DFT results

## Ru (space group P63/mmc), As on Ru's site at the coherent twin boundary on (10-12)
r2SCAN meta-GGA results
remark: not checked against measurements; the reference site may not be converged
E_seg at the tighter in-plane site of the fault, negative for binding: -1.060 eV

## SiC (carborundum) (space group F-43m), aluminum on a silicon site at a coherent twin boundary (CTB) on (111), rotation-type twin, total supercell charge -1
HSE06 on r2SCAN geometries results
remark: not checked against measurements
dopant segregation energy at the site closest to the fault plane, taken from the side of the polar fault with the lower dopant energy, negative values meaning segregation is favored: -0.014 eV

## Al (space group Fm-3m), Bi on Al's site at the top of the slip by 1/6[11-2] on (111)
PBEsol on r2SCAN geometries results
remark: not checked against measurements
E_seg at the site nearest the fault plane, negative for binding: -0.240 eV

## one W atom filling a single Si vacancy 3.0 Å beneath the Co/Si-terminated (100) facet of CoSi
rev-vdW-DF2 results
remark: this method missed its lab check on pure metals
energy of the impurity at this site relative to the same kind of site 4.4 Å deep (negative means more stable here): -0.06 eV

## GaN (gallium mononitride) (space group F-43m), N vacancy at an intrinsic stacking fault on the (111) plane, charge state +1
PBEsol on r2SCAN geometries results
remark: not checked against measurements
dopant segregation energy at the site closest to the fault plane, taken from the side of the polar fault with the lower dopant energy, negative values meaning segregation is favored: 0.134 eV
minimum segregation energy over sites near the planar fault, for the side of the polar fault on which the defect has the lower energy, negative if bound to the fault: 0.013 eV

## Cu (copper) (space group Fm-3m), substitutional Zn on the Cu site at the (111) extrinsic stacking fault
r2SCAN meta-GGA results
remark: not checked against measurements
E_seg at the site nearest the fault plane, negative for binding: -0.021 eV
segregation energy at the lowest-energy site near the fault (negative = bound): -0.026 eV